{"compound": "monoclinic ZrO2", "space_group": "P2_1/c", "system": "Ru hopping between interstitial positions, path: the lowest for long-range travel within one plane, charge +1", "method": "DFT (PBEsol)", "remark": "a rival form or path lies close; the supercell may bias an open shell's anisotropy; not checked against measurements", "biaxial strain sensitivity of the activation energy for migration, (001) plane, tension positive [meV/%]": -62, "strain sensitivity of the diffusion (migration) barrier, ∂Em/∂ε, uniaxial stress along [100], tension positive [meV/%]": 103}
{"compound": "HfO2", "space_group": "Pca2_1", "system": "Ni hopping between interstitial positions, path: the lowest for long-range travel along one line, charge +2", "method": "r2SCAN meta-GGA", "remark": "the supercell may bias an open shell's anisotropy; not checked against measurements", "biaxial strain sensitivity of the activation energy for migration, (001) plane, tension positive [meV/%]": 6, "strain sensitivity of the diffusion (migration) barrier, ∂Em/∂ε, uniaxial stress along [100], tension positive [meV/%]": -7}
{"compound": "HfZrO4", "space_group": "Pc", "system": "Cr hopping between interstitial positions, an ordered alloy, path: the lowest for long-range travel along one line, charge 0", "method": "DFT (PBEsol)", "remark": "a change of spin could lower the barrier; a rival form or path lies close; the supercell may bias an open shell's anisotropy; not checked against measurements", "biaxial strain sensitivity of the activation energy for migration, (001) plane, tension positive [meV/%]": -142, "strain sensitivity of the diffusion (migration) barrier, ∂Em/∂ε, uniaxial stress along [100], tension positive [meV/%]": -68}
{"compound": "4H-SiC", "space_group": "P63mc", "system": "As migration by the interstitial mechanism, path: the lowest for long-range travel within one plane, charge +1", "method": "DFT (PBEsol)", "remark": "a change of spin could lower the barrier; a rival form or path lies close; the supercell may bias an open shell's anisotropy; not checked against measurements", "biaxial strain sensitivity of the activation energy for migration, (001) plane, tension positive [meV/%]": 22, "lowest (signed) strain coefficient of the migration energy among orientations, under uniaxial tension along [100] [meV/%]": 5, "largest (most positive) strain coefficient of the migration energy among orientations, under uniaxial tension along [100] [meV/%]": 16}
{"compound": "wurtzite AlN", "space_group": "P6_3mc", "system": "Cr hopping between interstitial positions, path: the lowest for long-range travel within one plane, charge 0", "method": "r2SCAN meta-GGA", "remark": "a change of spin could lower the barrier; the supercell may bias an open shell's anisotropy; not checked against measurements", "biaxial strain sensitivity of the activation energy for migration, (001) plane, tension positive [meV/%]": 36, "lowest (signed) strain coefficient of the migration energy among orientations, under uniaxial tension along [100] [meV/%]": -4, "largest (most positive) strain coefficient of the migration energy among orientations, under uniaxial tension along [100] [meV/%]": 45}